According to r2SCAN+rVV10, a Va(Cr)⁰ center in rhombohedral CrCl₃ (cell size N_atoms = 32) has a M_tot per cell of 18 Bohr magnetons and a largest local magnetic moment (spin contribution) of 2.941 Bohr magnetons.

According to PBEsol, a N(O) center in MnP₂O₆ in P-31m (sublattice concentration 1/18) has a M_tot per cell of 14 Bohr magnetons and a largest local magnetic moment (spin contribution) of 4.454 Bohr magnetons.

At the PBE level, a Va(O)⁰ center (site 2 of 4) in Bi₂TiMoO₈ in C2 (cell size N_atoms = 24) (remark: doubtful) shows a M_tot per cell of 0.103 Bohr magnetons and a largest local magnetic moment (spin contribution) of 0.041 Bohr magnetons.

According to r2SCAN, a neutral Cs vacancy (12-fold site) in Cs3NbO8 in I-42m (48-atom cell) has a M_tot per cell of 1 Bohr magnetons and a largest local magnetic moment (spin contribution) of 0.086 Bohr magnetons.

At the rev-vdW-DF2 level, a neutral Br vacancy in tetragonal BiOBr in P4/nmm (24-atom cell) (remark: doubtful: the moment doesn't fit the electron count, so bands are partly filled on this k-mesh) shows a M_tot per cell of 0.629 Bohr magnetons and a largest local magnetic moment (spin contribution) of 0.044 Bohr magnetons.

According to LDA, a Se(Cl) center in a sheet of CrOCl (doped with 12.5% selenium) has a M_tot per cell of 23 Bohr magnetons and a largest local magnetic moment (spin contribution) of 2.666 Bohr magnetons.

At the PBEsol+U level, Sn substituting for Fe in FeNbO4 in F222 (1 in 8) (remark: doubtful: the moment doesn't fit the electron count, so bands are partly filled on this k-mesh) shows a M_tot per cell of 4.445 Bohr magnetons and a largest local magnetic moment (spin contribution) of 4.078 Bohr magnetons.

According to PBE, a Cu(Pt) center in TiPtSi in F-43m (sublattice concentration 1/8) (remark: doubtful: the moment doesn't fit the electron count, so bands are partly filled on this k-mesh) has a M_tot per cell of 0.631 Bohr magnetons and a largest local magnetic moment (spin contribution) of 0.070 Bohr magnetons.

According to r2SCAN, a Va(Al)⁰ center (site 2 of 3) in Ga₂Al₃Sb₅ in Cm (cell size N_atoms = 30) (remark: doubtful: the moment doesn't fit the electron count, so bands are partly filled on this k-mesh) has a M_tot per cell of 1.147 Bohr magnetons and a largest local magnetic moment (spin contribution) of 0.128 Bohr magnetons.

According to WC, a Cl(O) center (next to 2 Ta) in Ba₂ScTaO₆ in Amm2 (sublattice concentration 1/18) (remark: doubtful) has a M_tot per cell of 0.111 Bohr magnetons and a largest local magnetic moment (spin contribution) of 0.027 Bohr magnetons.

According to r2SCAN, Bi substituting for S (site 4 of 5) in 15R-ZnS in R3m (1 in 20) (remark: doubtful: the moment doesn't fit the electron count, so bands are partly filled on this k-mesh) has a M_tot per cell of 0.778 Bohr magnetons and a largest local magnetic moment (spin contribution) of 0.137 Bohr magnetons.

According to PBE+D3(BJ), Se substituting for I in CdI2-type MgI2 in P-3m1 (1 in 18) has a M_tot per cell of 0.998 Bohr magnetons and a largest local magnetic moment (spin contribution) of 0.406 Bohr magnetons.

According to LAK, a Va(Pb)⁰ center in clausthalite (PbSe) (cell size N_atoms = 32) (remark: doubtful: the moment doesn't fit the electron count, so bands are partly filled on this k-mesh) has a M_tot per cell of 0.711 Bohr magnetons and a largest local magnetic moment (spin contribution) of 0.038 Bohr magnetons.

At the mBJ level, a Ni(Cr) center in CuCrS₂ in R3m (sublattice concentration 1/7) (remark: doubtful: the moment doesn't fit the electron count, so bands are partly filled on this k-mesh) shows a M_tot per cell of 19.15 Bohr magnetons and a largest local magnetic moment (spin contribution) of 2.750 Bohr magnetons.

At the r2SCAN level, a Va(Si)⁰ center in Th₂SiGeO₈ in I-4m2 (cell size N_atoms = 48) shows a M_tot per cell of 4 Bohr magnetons and a largest local magnetic moment (spin contribution) of 0.889 Bohr magnetons.

According to PBE, Ti substituting for Sc in orthorhombic LaScO3 in Pnma (25% Ti) has a M_tot per cell of 1 Bohr magnetons and a largest local magnetic moment (spin contribution) of 0.587 Bohr magnetons.

According to SCAN, a Hg(Al) center (site 1 of 4) in GaAl₂Sb₃ in P3m1 (doped with 6.25% mercury) (remark: doubtful) has a M_tot per cell of 0.432 Bohr magnetons and a largest local magnetic moment (spin contribution) of 0.035 Bohr magnetons.

At the PBEsol level, a neutral Mg vacancy (next to 2 O) in Mg3ZnS3O in Amm2 (32-atom cell) (remark: doubtful) shows a M_tot per cell of 0.145 Bohr magnetons and a largest local magnetic moment (spin contribution) of 0.022 Bohr magnetons.

At the revPBE level, a Va(P)⁰ center in LiPSe₂ in Cc (+2.4% biaxial epitaxial strain on (100) (ordered-phase indexing), 32-atom simulation cell) (remark: doubtful) shows a M_tot per cell of 0.321 Bohr magnetons and a largest local magnetic moment (spin contribution) of 0.046 Bohr magnetons.

According to PBE, an In(Sn) center in SnGe₂Si₅ in R3m (sublattice concentration 1/4) (remark: doubtful: the moment doesn't fit the electron count, so bands are partly filled on this k-mesh) has a M_tot per cell of 0.538 Bohr magnetons and a largest local magnetic moment (spin contribution) of 0.039 Bohr magnetons.

According to PBE, a P(O) center (4-fold site) in orthorhombic perovskite LaInO₃ (doped with 4.17% phosphorus) has a M_tot per cell of 0.998 Bohr magnetons and a largest local magnetic moment (spin contribution) of 0.310 Bohr magnetons.

According to PBE, a neutral Ti-on-Sr antisite in cubic SrTiO3 in Pm-3m (40-atom cell) has a M_tot per cell of 1.999 Bohr magnetons and a largest local magnetic moment (spin contribution) of 1.556 Bohr magnetons.

According to HSE06, Sb substituting for Sn (next to 4 S and 2 Te) in Sn2S3Te in Ima2 (1 in 8) (remark: doubtful) has a M_tot per cell of 0.002 Bohr magnetons and a largest local magnetic moment (spin contribution) of 0.001 Bohr magnetons.

At the PBEsol level, a Si(As) center in Na₃AsSe₃ in P2₁3 (sublattice concentration 1/4) shows a M_tot per cell of 1 Bohr magnetons and a largest local magnetic moment (spin contribution) of 0.190 Bohr magnetons.